{"formula": "trigonal ordered In0.5Ga0.5N(11-20) surface", "sg": "P3m1, No. 156", "case": "film 8.4 angstroms in thickness", "xc": "PBEsol", "electron affinity χ [eV]": 4.70}
{"formula": "monoclinic ordered HfSnS1.5Te2.5", "sg": "Pm, No. 6", "xc": "r²SCAN+rVV10", "density of states within about 0.4 eV of the Fermi energy [states/eV per atom]": 0.256}
{"formula": "rhombohedral ordered Cd0.6Zn0.4S0.6Se0.4", "sg": "R3m, No. 160", "xc": "Stillinger-Weber (force field)", "remark": "without LO-TO splitting", "ω_max(Γ) [cm-1]": 425}
{"formula": "SiO2", "sg": "P6322", "case": "neutral O vacancy (site 2 of 2), 36-atom cell", "xc": "PBEsol", "avg. 1NN radial relaxation around the defect (+ outward, − inward) [Å]": -0.361, "largest displacement magnitude among host-lattice atoms [Å]": 0.361}
{"formula": "tetragonal ordered Sn0.5Si0.5O2", "sg": "I4_1md, No. 109", "xc": "PBEsol", "average ε∞": 4.023, "polarization-averaged long-wavelength refractive index": 2.006, "signed birefringence (nε − nω)": 0.081}
{"formula": "rhombohedral NbZrBSi(11-20) surface", "sg": "R3m, No. 160", "case": "film 5.1 angstroms in thickness", "xc": "PBE", "surface energy per unit area [J m⁻²]": 2.32}
{"formula": "HfMoCo4", "sg": "F-43m", "case": "neutral Co-on-Mo antisite, 24-atom cell, from the pure elements", "xc": "MACE-MPA-0 (machine-learned potential)", "defect formation enthalpy ΔHf [eV]": -0.08}
{"formula": "cubic ordered Si0.375Ge0.625", "sg": "P-43m, No. 215", "xc": "PET-OMat-S (machine-learned potential)", "Voigt–Reuss–Hill shear modulus [GPa]": 50.69, "Young's modulus (Voigt–Reuss–Hill average) [GPa]": 122.1, "ΔE_mix vs. Fd-3m Si and Fd-3m Ge [meV per atom]": 22.04, "ν (Hill average)": 0.204, "calculated Vickers hardness (empirical relation) [GPa]": 7.654, "vL (polycrystal) [km/s]": 5.734}